A Si atom (bonded to 1 O at 1.67 Å and 3 Si at 2.35 to 2.37 Å; 4.4 Å from the defect's centre; 0.6 Å into the Si from the interface) at interstitial H (charge -1; 4.5 Å into the Si from the interface) in a stack of SiO2 on Si(110) was studied in PBEsol ΔSCF on HSE06 geometries (remark: atoms' shifts narrowly missed their lab check; one small model of the interface; the frozen core made Si's shifts 12% too large in test molecules), where its Si 2p core-level shift relative to the mean binding energy inside defect-free Si equals 0.44 eV, its initial-state term of the Si 2p XPS chemical shift, measured from the mean peak position within the Si layer of the defect-free model equals 0.08 eV and its contribution of final-state effects to ΔE$_{B}$(Si 2p), measured from the mean E$_{B}$ inside the Si without the defect equals 0.36 eV. the gas-phase reaction GaF3(SMe2) → GaF3 + Me2S was studied in r²SCAN-D4//PBE0-D3(BJ) (remark: this method missed its lab check), where its bond strength as the dissociation enthalpy at T = 298 K equals 135.8 kJ mol⁻¹.